First-principles data

3C-silicon carbide (space group F-43m, No. 216) by Tersoff (force field) → mixing energy relative to C and Si in the Fd-3m structure -338.4 meV/atom
Si3C5 (space group P-43m, No. 215) by GFN1-xTB (tight binding) → mixing energy relative to C and Si in the Fd-3m structure 367.9 meV/atom